Calculated properties

CH4 adsorbed on the hydroxylated (10-10) surface of wurtzite ZnO carrying 3.0 terminal OH, 3.0 bridging OH and 3.0 H2O per nm², adsorbed as the whole molecule, 0.75 per square nanometre / r2SCAN+rVV10 / shortest nonbonded distance from adsorbate H to surface Zn 2.98 Å / largest change in C-H bond length on adsorption 0.003 Å